reaction Ru(C6H6)* + O* → Ru(cyclo[CCHCHCHCHCH])* + OH* on Ru(0001); optB88-vdW//rev-vdW-DF2 (remark: the same calculation in rev-vdW-DF2 missed its lab check); E$_{TS}$ − E$_{IS}$, with the reactants adsorbed separately as the initial state: 1.93 eV